Sc$_2$MgPd (space group P4/mmm) / DFT (r2SCAN) / states at the Fermi level 0.59 per eV per atom